Computed values

r2SCAN molecular dynamics run on p(2×2)-reconstructed clean Ge(100) with buckled dimers, one impact of a neutral 25 eV Ar atom, normal incidence, b = 0.78 Å and 1.28 Å to Ge atoms at 3.0 Å and 4.4 Å below the top respectively, Ts = 0 K (remark: not checked against measurements; not converged with the k-mesh; one trajectory, not a mean) finished: number of lost slab bonds between the atoms that remain, after relaxing = 2, bond formation count in the slab between the remaining atoms, after relaxing = 3
r2SCAN molecular dynamics run on restructured bare β-Si₃N₄(0001) surface, one impact of a neutral 25 eV Ne atom, normal incidence, aimed 0.1 Å from the highest Si atom, along a line passing 0.10 Å from Si 0.6 Å below the top and 1.66 Å from N at the top, slab at 0 K (remark: not checked against measurements; one trajectory, not a mean) finished: N_broken (slab bonds, final) = 0.00
r2SCAN molecular dynamics run on α-cristobalite SiO₂(101) with 4.9 single silanols per nm², after adding 2.5 HCl per nm², one impact of a neutral 25 eV Ar atom, incident along the normal, aimed at a point 0.1 Å from the highest Si atom, on a line that passes 1.16 Å from H 0.5 Å above the top and 0.81 Å from O 0.1 Å below the top, slab at 0 K (remark: not checked against measurements; a longer run might end differently; one trajectory, not a mean) finished: number of lost slab bonds between the atoms that remain, after relaxing = 0.00, bond formation count in the slab between the remaining atoms, after relaxing = 0.00
r2SCAN molecular dynamics run on bare TiN(100), one impact of a neutral 15 eV Ar atom, incident along the normal, aimed at a point 0.1 Å from the highest atom, which is N, on a line that passes 0.10 Å from N at the top and 0.10 Å from Ti 2.2 Å below the top, slab at 0 K (remark: not checked against measurements; one trajectory, not a mean) finished: N_broken (slab bonds, final) = 0.00